Calculations on a FeTi$_2$S$_2$Se$_2$(1 1 0) slab (#12) (9.7 Å thick) with PET-OMat-S (machine-learned potential) yield a specific surface energy of 0.55 J/m2.